HfO2 in Pca21, La on Hf's site next to Y on Hf's site, charge -1, spin 1/2, about C1 symmetry, nucleus: Hf with 7 O at 2.04 to 2.25 Å, 4.07 Å from the atom with the most spin
functional: DD-PBE0 on HSE06 geometries
remark: this charge is never the stable one; the electron may be partly the host's own
Voronoi spin population of the atom: 0.008 electrons